DFT results

We ran r2SCAN on an O atom (bonded to 2 In and 1 Ga; to 2 In and 2 Ga without the defect; 3.21 Å from the defect) at interstitial H (charge +1; as a hydroxyl; nearest metals Ga at 2.4 Å, Ga at 2.6 Å, In at 2.8 Å, In at 3.1 Å and Zn at 3.3 Å) in a-InGaZnO₄ (low density, 5.24 g/cc) (remark: not checked against measurements; a learned potential made the glass; includes a lasting rearrangement of the glass; without the cell's charged background, about 0.2 eV higher per unit of positive charge; with the core hole its sign may differ) and found that its initial-state O 1s binding-energy shift (relative to its element's mean in the defect-free film) is 0.17 eV and its initial-state O 1s binding-energy shift (relative to the same atom without the defect) is -0.04 eV.
We ran r2SCAN+rVV10 on the band of the antisymmetric Zn-F stretch of F bonded to three Zn (mixed with the skeletal bend at Zn bonded to four F and O; skeletal bend at Zn bonded to two F and two O; 10 modes per cell) on fluorinated wurtzite ZnO(10-10), with 11.9 F per nm² (lateral cell size 1.3 nm²) (remark: such values missed their lab check in r2SCAN+rVV10; less sure, as it couples to atoms that were held) and found that its harmonic wavenumber of the band's lowest mode is 318 cm-1, its harmonic wavenumber of the band's highest mode is 418 cm-1, its harmonic wavenumber (as seen by a field normal to the surface) is 321 cm-1 and its harmonic wavenumber (as seen by a field parallel to the surface) is 374 cm-1.
When the band of the Si-O stretch of OH bonded to Si (mixed with the motion of the slab's own bonds; bend of OH bonded to Si; the higher in wavenumber of 2 such; 2 modes per cell) at the reacting site before the step O-MoCl4* + SiH4 → O-MoHCl3* + SiH3Cl (earlier: MoCl5 binds at O-H and loses Cl as HCl) on hydroxylated α-cristobalite SiO₂(101) (single silanols, 4.9 OH/nm²) (lateral cell size 1.6 nm²) is calculated with PBEsol (remark: such values missed their lab check in r2SCAN+rVV10), the harmonic wavenumber (intensity-weighted mean) is 955 cm-1.
When titanium replacing hafnium complexed with a hydrogen interstitial in hafnium oxide (HfO₂) [Pca2₁] (charge -3, spin 1, about C1 symmetry, nucleus: H with 2 Hf at 1.96 to 1.97 Å and 2 O at 2.15 to 2.17 Å, part of the defect, 2.62 Å from the atom with the most spin) is calculated with r2SCAN on HSE06 geometries (remark: the electron may be partly the host's own), the isotropic ¹H hyperfine coupling a is -1.20 MHz, the axial ¹H hyperfine coupling b (A∥ = a + 2b) is 4.12 MHz and the net spin on the atom (in its Voronoi cell) is 0.021 electrons.
When the band of the antisymmetric deformation of CH3 bonded to Ga (mixed with the antisymmetric deformation of CH3 bonded to Ir; 4 modes per cell) at the reacting site after the step GaMe3 → GaMe2* + Me* on clean Ir(111) (lateral cell size 1.0 nm²) is calculated with r2SCAN+rVV10 (remark: not checked against measurements; the product may have lower forms), the infrared intensity (per cell, field normal to the surface) is 0.2 km/mol.
We ran rev-vdW-DF2 + harmonic transition-state theory on F migration (outward) at IrSi(011) (Si termination) (axis setting b < a < c, 1.3 F atoms nm⁻², from the most stable site in the 2.15–4.3 Å depth window to that in the 0–2.15 Å window) (remark: not checked against measurements; a whole plane shifted sideways, so it may depend on the slab's size) and found that its log10 of the rate constant in s⁻¹ (200 °C) is 8.3, its log10 of the rate constant in s⁻¹ (300 °C) is 9.1 and its log10 of the rate constant in s⁻¹ (400 °C) is 9.7.
We ran RPBE on r2SCAN geometries on the recoil ejection of ZrCl from the surface of initially bare monoclinic ZrO2(-111), then modified (O replaced by 2 Cl: 3.0 per nm²) (kick along the outward normal to the group ZrCl as a whole with ligands that it shared with its neighbours, which has 4 Zr-O, 1 Zr-Cl and 1 Cl-Zr bonds to the surface and whose Zr lies 2.35 Å below the highest atom, 1.33 nm² cell at 0 K) (remark: not checked against measurements) and found that its frozen-atom removal energy (to take neutral ZrCl far away with every atom frozen) is 16.66 eV.
When the reaction Hf(MeCp)2(NH2)* + H* → Hf(MeCp)(NH2)* + MeCpH* on Hf/N-terminated HfN(100) (MeCpH: 1-methylcyclopentadiene) is calculated with harmonic transition-state theory on RPBE//rev-vdW-DF2 (remark: the saddle is only one stage's, and another may be higher; DFT didn't follow the whole path), the log10 of the forward rate constant in s⁻¹ (200 °C, per site at unit coverages) is 2.4, the log10 of the forward rate constant in s⁻¹ (300 °C, per site at unit coverages) is 4.2, the log10 of the forward rate constant in s⁻¹ (400 °C, per site at unit coverages) is 5.6 and the log10 of the backward rate constant in s⁻¹ (300 °C, per site at unit coverages) is 3.1.
We ran RPBE//r2SCAN+rVV10 on the etch step *In + *OH + HCl(g) + H2O(g) → *In-Cl + H2O(g) + H2O(g) (HCl turning OH into H2O, with H2O as the proton's relay) on hydroxylated bixbyite In2O3(111), with 3.4 bridging OH per nm² (1.78 nm² cell) (remark: not checked against measurements; includes a rearrangement after desorption) and found that its desorption energy of both gaseous products is 0.47 eV.
When N on Si's site with added H near the interface of nitrided SiO2 on Si(001) (in the silicon, 2.6 Å away from interface 1) is calculated with HSE06 (remark: one site in one model; includes a wider rearrangement of the stack; not checked against measurements), the binding energy (positive if bound) relative to a free H atom (charge -1 before and after) is 3.37 eV, the binding energy (positive if bound) relative to a free H atom (charge -2 before and after) is 3.17 eV and the binding energy (positive if bound) relative to a free H atom (Fermi level at the CBM of Si) is 3.37 eV.
We ran r2SCAN on Ir migration by the vacancy mechanism in AuAl2 [Fm-3m] (on Al's site, paired with a vacancy of Al) (remark: not checked against measurements; activation energies built on it missed their lab check) and found that its migration barrier (in all three dimensions) is 2.18 eV and its top of the highest hop in which the guest moves (above the lowest guest-vacancy pair) is 2.18 eV.
When an H atom (neighbours Zn at 1.64 Å (which has 3 O), In at 2.24 Å (5 O); nearest O at 2.61 and 2.70 Å) at an O vacancy with one H 2.7 Å away (charge -1; as H on metal; the missing O was bonded to 1 In, 1 Ga and 1 Zn; the metals nearest to the vacant site are Ga at 1.6 Å, Zn at 1.7 Å, In at 2.3 Å, Zn at 3.2 Å and Zn at 3.7 Å) in amorphous In-Ga-Zn oxide (In:Ga:Zn = 5:1:6) is calculated with HSE06 on r2SCAN geometries (remark: such values missed their lab check, which had only other elements; a learned potential made the glass; it may ionize in a larger cell; metals trap two of the electrons, and in HSE06 such forms are almost never as stable as charge +1), the quadrupole coupling C_Q of ²H is 0.045 MHz and the field-gradient asymmetry η is 0.40.
When an O atom (bonded to 2 In, 1 Ga and 1 Zn; 3.49 Å from the defect) at an O vacancy holding one H (charge +1; as H on metal; the missing O was bonded to 2 In and 1 Ga; nearest metals In at 1.8 Å, In at 2.2 Å, Ga at 2.8 Å, In at 3.2 Å and In at 3.6 Å) in amorphous 10:1:1 indium-gallium-zinc oxide is calculated with r2SCAN (remark: not checked against measurements; a learned potential made the glass; without the cell's charged background, about 0.2 eV higher per unit of positive charge; with the core hole its sign may differ), the initial-state O 1s binding-energy shift (relative to its element's mean in the defect-free film) is 0.70 eV and the initial-state O 1s binding-energy shift (relative to the same atom without the defect) is 0.15 eV.
When polar orthorhombic (Pca21) ZrO2 with C on 3.12% of the anion sites and compensating vacancies on 3.12% of the O sites (stress-free, Zr32C2O60 cell) is calculated with HSE06, the mean static permittivity (at fixed strain) is 26.4, the static permittivity along the long axis a (at fixed strain) is 22.0, the static permittivity along b (at fixed strain) is 27.4 and the static permittivity along the polar axis c (at fixed strain) is 29.7.
We ran HSE06 on r2SCAN geometries on an O atom (bonded to 3 In; to 4 In without the defect; 3.04 Å from the defect) at an O vacancy with one H 3.4 Å away (charge -1; as H on metal; the missing O was bonded to 3 In and 1 Zn; the metals nearest to the vacant site are Ga at 1.6 Å, In at 1.7 Å, In at 2.4 Å, Zn at 3.0 Å and In at 3.6 Å) in amorphous 2:1:1 indium-gallium-zinc oxide (remark: such values missed their lab check; a learned potential made the glass; metals trap two of the electrons, and in HSE06 such forms are almost never as stable as charge +1) and found that its quadrupole coupling C_Q of ¹⁷O is -5.62 MHz.
We ran HSE06 on scandium replacing silicon complexed with scandium replacing silicon in 4H-SiC (both defects at cubic (k) sites of the Si sublattice, net magnetic moment 1 μB when the charge is -1 and 0 μB when it is -2) (remark: the pair isn't bound at some charges; such values missed their lab check) and found that its relaxation energy (charge -1, from the geometry of charge -2) is 0.33 eV, its Huang Rhys factor (charge -1, from the geometry of charge -2) is 5.2, its effective phonon energy (charge -1, along the -1/-2 configuration coordinate) is 55 meV, its relaxation energy (charge -2, from the geometry of charge -1) is 0.37 eV, its Huang Rhys factor (charge -2, from the geometry of charge -1) is 5.7 and its effective phonon energy (charge -2, along the -1/-2 configuration coordinate) is 58 meV.
When Rh_i in amorphous Zn₂SiO₄ (Fermi energy at midgap) is calculated with PBEsol on r2SCAN geometries (remark: not checked against measurements; a learned potential made the glass), the most stable charge state is 1 e.
We ran optB88-vdW//rev-vdW-DF2 on the SiH₄* + I* → SiH₃* + HI* step on Si-terminated Mo₃Si(110) bearing an I precoverage of 5.9 atoms per nm² (simulation cell of 1.35 nm² in the surface plane) (remark: the same calculation in rev-vdW-DF2 missed its lab check on clean surfaces' barriers; an adsorbed state may be short-lived) and found that its reverse activation barrier from the separately adsorbed products is 0.64 eV.
We ran rev-vdW-DF2 on CH₃C(C)C(CH)CH₃ adsorbed on RuAl(110) exposing both Al and Ru atoms and found that its net Bader charge on the adsorbate is -1.39 e, its work function change on adsorption (one adsorbate per 1.01 nm²) is -0.61 eV and its highest harmonic wavenumber of the adsorbate is 3017 cm-1.
We ran r2SCAN+rVV10 on Ca-Ti co-doped wurtzite Al₀.₆₇Sc₀.₃₃N with 8.33% Ca and 8.33% Ti on the cation sites (σ = 0, Al₂₄Sc₁₆Ti₄Ca₄N₄₈ SQS (one configuration), homogeneous P reversal, wurtzite → h-BN-like → inverted wurtzite) and found that its mean travel of the anions relative to the cations is 0.942 Å and its effective charge of an anion over its travel is -3.12 e.
When substitutional Mn on the Al site at the Σ7(321)[1̄11] symmetric tilt grain boundary in CsCl-type NiAl (1.09 solute atoms/nm²) is calculated with LDA + Landauer transport (remark: the same calculation in r2SCAN missed its lab check on pure metals' clean boundaries; what a magnetic solute adds depends strongly on the functional; may not be converged), the specific resistance of one spin channel alone (spin up) is 1.36 fΩ m² and the specific resistance of one spin channel alone (spin down) is 1.62 fΩ m².
When an O atom (bonded to 2 In and 1 Ga; 2.91 Å from the defect) at an O vacancy holding two H (charge +2; as one H on metal and a hydroxyl; the missing O was bonded to 2 In and 1 Ga; nearest metals Ga at 1.8 Å, In at 2.3 Å, In at 2.9 Å, In at 3.7 Å and Ga at 3.7 Å) in amorphous In-Ga-O with In:Ga = 1:1 is calculated with HSE06 on r2SCAN geometries (remark: such values missed their lab check; a learned potential made the glass), the quadrupole coupling C_Q of ¹⁷O is 5.24 MHz.
When an O atom (bonded to 1 In and 2 Ga; 3.16 Å from the defect) at an O vacancy (charge 0; the missing O was bonded to 2 In and 1 Ga; nearest metals Ga at 1.4 Å, In at 2.1 Å, In at 2.5 Å, Ga at 2.9 Å and Ga at 3.3 Å) in amorphous In-Ga oxide (In:Ga = 1:2) is calculated with HSE06 on r2SCAN geometries (remark: such values missed their lab check; a learned potential made the glass), the quadrupole coupling C_Q of ¹⁷O is 5.96 MHz.
We ran HSE06 on a Ga atom (bonded to 4 O at 1.81 to 2.05 Å and 1 Cl at 2.39 Å; bonded to the added Cl; 2.4 Å into the amorphous InGaZnO4 from the interface) at an O vacancy with added Cl (charge +1; 3.3 Å into the amorphous InGaZnO4 from the interface) in a stack of a-SiO₂ on a-InGaZnO₄ (remark: one small model of the interface; includes a wider rearrangement of the stack) and found that its intrinsic-atomic-orbital (IAO) charge of Ga (ground state) is 1.03 e.